Ag2CdGeTe2Se2 (space group C2) by r2SCAN + spin-orbit coupling (remark: The undoped crystal's own electrons and holes change the coefficient by 10 μV/K or more up to 10¹⁹ per cm³ at 600 K and up to 10²⁰ at 900 K, and the second set's often at heavier doping and lower temperature too. Those values, of which some even have their sign reversed, hang on the gap, and on giving electrons and holes the same relaxation time. r2SCAN usually makes a gap too narrow. HSE06 gives these bands a gap of 0.67 eV) -> Seebeck coeff. (intrinsic, 3rd most conductive direction, 300 K) -339 μV K⁻¹, Seebeck coeff. (intrinsic, 3rd most conductive direction, 600 K) -180 μV K⁻¹, Seebeck coeff. (intrinsic, 3rd most conductive direction, 900 K) -140 μV K⁻¹
Ni2In-type SrF2 (space group P63/mmc), holes by HSE06 + spin-orbit coupling -> highest power factor normalised by the relaxation time at 300 K 16 ×10¹⁰ W/(m K² s), highest power factor normalised by the relaxation time at 600 K 36 ×10¹⁰ W/(m K² s), highest power factor normalised by the relaxation time at 900 K 45 ×10¹⁰ W/(m K² s)
InGa2Sb3 (space group Cc) by r2SCAN + spin-orbit coupling (remark: The undoped crystal's own electrons and holes change the coefficient by 10 μV/K or more up to 10¹⁸ per cm³ at 300 K, up to 10¹⁹ at 600 K and up to 10¹⁹ at 900 K, and the second set's often at heavier doping and lower temperature too. Those values, of which some even have their sign reversed, hang on the gap, and on giving electrons and holes the same relaxation time. r2SCAN usually makes a gap too narrow. HSE06 gives these bands a gap of 0.40 eV) -> undoped conductivity σ divided by scattering time τ at 300 K 0.083 ×10¹⁸ per Ω m s, undoped conductivity σ divided by scattering time τ at 600 K 0.46 ×10¹⁸ per Ω m s, undoped conductivity σ divided by scattering time τ at 900 K 1.2 ×10¹⁸ per Ω m s
alpha-CoV<sub>2</sub>O<sub>6</sub> by r2SCAN+U -> Co RMS displacement per axis at 0 K 0.045 angstrom, V RMS displacement per axis at 0 K 0.038 angstrom, O RMS displacement per axis at 0 K 0.059 angstrom
CuAs3O8 (space group C2/m) by r2SCAN + spin-orbit coupling (remark: The undoped crystal's own electrons and holes change the coefficient by 10 μV/K or more up to 10²⁰ per cm³ at 300 K, up to 10²¹ at 600 K and up to 10²¹ at 900 K, and the second set's often at heavier doping and lower temperature too. Those values, of which some even have their sign reversed, hang on the gap, and on giving electrons and holes the same relaxation time. r2SCAN usually makes a gap too narrow. HSE06 gives these bands a gap of 0.96 eV; The holes are so heavy that they may hop rather than move in bands, which the calculation assumes) -> undoped Seebeck coefficient at 300 K in the density-of-states scattering model -233 μV K⁻¹, undoped Seebeck coefficient at 600 K in the density-of-states scattering model -165 μV K⁻¹, undoped Seebeck coefficient at 900 K in the density-of-states scattering model -136 μV K⁻¹
CuCd<sub>2</sub>GaTe<sub>4</sub> (space group I-42m), CB electrons by r2SCAN + spin-orbit coupling (remark: The undoped crystal's own electrons and holes change the coefficient by 10 μV/K or more up to 10¹⁸ per cm³ at 900 K, and the second set's often at heavier doping and lower temperature too. Those values hang on the gap, and on giving electrons and holes the same relaxation time. r2SCAN usually makes a gap too narrow. HSE06 gives these bands a gap of 1.09 eV) -> highest power factor normalised by the relaxation time at 300 K 3.7 ×10¹⁰ W/(m K² s), highest power factor normalised by the relaxation time at 600 K 13 ×10¹⁰ W/(m K² s), highest power factor normalised by the relaxation time at 900 K 25 ×10¹⁰ W/(m K² s)
Ca<sub>2</sub>BiInO<sub>6</sub> (space group P2<sub>1</sub>/c) by r2SCAN meta-GGA -> mean on-site force constant Φ<sub>ii</sub> of Ca 120 N/m, mean on-site force constant Φ<sub>ii</sub> of Bi 476 N/m, mean on-site force constant Φ<sub>ii</sub> of In 259 N/m, mean on-site force constant Φ<sub>ii</sub> of O 163 N/m
CuPt<sub>3</sub>O<sub>8</sub> (space group R-3m) by r2SCAN+rVV10 (remark: without LO-TO splitting) -> maximum zone-center phonon frequency (no LO-TO splitting) 618 cm⁻¹
hexagonal ZnIn<sub>2</sub>S<sub>4</sub> (space group P-3m1), absolute temperature 300 K by r2SCAN+rVV10 -> heat-carrier mean free path (median) 32 nm, median speed of heat-carrying phonons 2.1 km s⁻¹, median phonon lifetime (heat-carrying modes) 15 ps
Ni3Fe4(PO4)6 (space group P-1) by HSE06 hybrid DFT -> ion-clamped dielectric constant 3.51, index of refraction (n) 1.87, birefringence Δn 0.064, below-bandgap Fresnel reflectance 0.092, electronic polarizability 43.9 Å³ per formula unit
alpha-cristobalite AlPO<sub>4</sub> by r2SCAN meta-GGA -> centroid of the Al-projected phonon DOS 488 cm⁻¹, centroid of the P-projected phonon DOS 668 cm⁻¹, centroid of the O-projected phonon DOS 536 cm⁻¹
LaPdSbO6 (space group P312), at 600 K by r2SCAN meta-GGA -> phonon thermal conductivity along the a axis 4.9 W m⁻¹ K⁻¹, κ<sub>ph</sub> ∥ b 4.9 W m⁻¹ K⁻¹, phonon thermal conductivity parallel to c 3.5 W m⁻¹ K⁻¹
Cu2In2TeS3 (space group C2) by r2SCAN meta-GGA -> centroid of the Cu-projected phonon DOS 110 cm⁻¹, centroid of the In-projected phonon DOS 120 cm⁻¹, centroid of the Te-projected phonon DOS 120 cm⁻¹, centroid of the S-projected phonon DOS 253 cm⁻¹
SnGeSi<sub>2</sub> (space group I-42d) by r2SCAN meta-GGA (remark: signs depend on the cell's orientation) -> second-harmonic generation coefficient d14 18.3 pm/V
CsBe<sub>4</sub>(BO<sub>3</sub>)<sub>3</sub> (space group Pnma) by r2SCAN meta-GGA -> RMS atomic displacement (B, a axis, 298 K) 0.071 angstrom, rms displacement of B along the b axis at 298 K 0.068 angstrom, u<sub>rms</sub> of B along c at 298 K 0.077 angstrom, RMS atomic displacement (O, a axis, 298 K) 0.080 angstrom, rms displacement of O along the b axis at 298 K 0.073 angstrom, u<sub>rms</sub> of O along c at 298 K 0.094 angstrom
Al<sub>2</sub>Te<sub>2</sub>Se (space group Imm2) by r2SCAN+rVV10 -> linear strain along a (%) per 1% increase in volume 0.24, relative change in lattice constant b (%) for a volume expansion of 1% 0.22, % change in c per 1% change in cell volume 0.55
PS2 (space group C2) by r2SCAN+rVV10 -> phonon free energy F<sub>ph</sub>(50 K) 48 meV per atom, phonon free energy F<sub>ph</sub>(100 K) 44 meV per atom, phonon free energy F<sub>ph</sub>(200 K) 29 meV per atom, phonon free energy F<sub>ph</sub>(298 K) 5 meV per atom, phonon free energy F<sub>ph</sub>(600 K) -108 meV per atom, phonon free energy F<sub>ph</sub>(1000 K) -316 meV per atom
TaOF<sub>3</sub> (space group Cmcm) by r2SCAN+rVV10 -> E<sub>form</sub> -3.44 eV per atom
NaGeTaO<sub>5</sub> (space group C2/c), hole transport by HSE06 + spin-orbit coupling (remark: The holes are so heavy that they may hop rather than move in bands, which the calculation assumes) -> thermopower S with 1e+18 carriers/cm³ at 600 K 819 μV K⁻¹, thermopower S with 1e+19 carriers/cm³ at 600 K 621 μV K⁻¹, thermopower S with 1e+20 carriers/cm³ at 600 K 422 μV K⁻¹, thermopower S with 1e+21 carriers/cm³ at 600 K 225 μV K⁻¹
Ca<sub>2</sub>HfS<sub>4</sub> (space group Cmmm), absolute temperature 300 K by r2SCAN meta-GGA -> frequency at which the normalised accumulated lattice thermal conductivity reaches 50% 63 cm⁻¹, frequency at which the normalised accumulated lattice thermal conductivity reaches 90% 176 cm⁻¹
Ni1 O6 Te1 Ti1 (space group P-31c) by r2SCAN+U -> u<sub>rms</sub> of Ni along c at 298 K 0.074 angstrom, u<sub>rms</sub>,⊥c(Ni, 298 K) 0.074 angstrom, u<sub>rms</sub> of Ti along c at 298 K 0.088 angstrom, u<sub>rms</sub>,⊥c(Ti, 298 K) 0.062 angstrom, u<sub>rms</sub> of Te along c at 298 K 0.064 angstrom, u<sub>rms</sub>,⊥c(Te, 298 K) 0.055 angstrom
La<sub>3</sub>SbO<sub>7</sub> (space group Cmcm), CB electrons by HSE06 + spin-orbit coupling -> thermopower S with 1e+18 carriers/cm³ at 600 K -519 μV K⁻¹, thermopower S with 1e+19 carriers/cm³ at 600 K -323 μV K⁻¹, thermopower S with 1e+20 carriers/cm³ at 600 K -144 μV K⁻¹, thermopower S with 1e+21 carriers/cm³ at 600 K -39 μV K⁻¹
KBa<sub>4</sub>Sb<sub>3</sub>O (space group I4/mcm), hole transport by r2SCAN + spin-orbit coupling (remark: The undoped crystal's own electrons and holes change the coefficient by 10 μV/K or more up to 10¹⁸ per cm³ at 900 K, and the second set's often at heavier doping and lower temperature too. Those values hang on the gap, and on giving electrons and holes the same relaxation time. r2SCAN usually makes a gap too narrow. HSE06 gives these bands a gap of 1.59 eV) -> thermopower S with 1e+18 carriers/cm³ at 600 K 742 μV K⁻¹, thermopower S with 1e+19 carriers/cm³ at 600 K 544 μV K⁻¹, thermopower S with 1e+20 carriers/cm³ at 600 K 344 μV K⁻¹, thermopower S with 1e+21 carriers/cm³ at 600 K 136 μV K⁻¹
BiCuSCl<sub>2</sub> (space group Cmcm) by r2SCAN + spin-orbit coupling (remark: The undoped crystal's own electrons and holes change the coefficient by 10 μV/K or more up to 10¹⁹ per cm³ at 600 K and up to 10²⁰ at 900 K, and the second set's often at heavier doping and lower temperature too. Those values, of which some even have their sign reversed, hang on the gap, and on giving electrons and holes the same relaxation time. r2SCAN usually makes a gap too narrow. HSE06 gives these bands a gap of 1.26 eV) -> undoped conductivity σ along lattice vector c divided by scattering time τ at 300 K 0.00066 ×10¹⁸ per Ω m s, undoped conductivity σ along lattice vector c divided by scattering time τ at 600 K 0.14 ×10¹⁸ per Ω m s, undoped conductivity σ along lattice vector c divided by scattering time τ at 900 K 0.96 ×10¹⁸ per Ω m s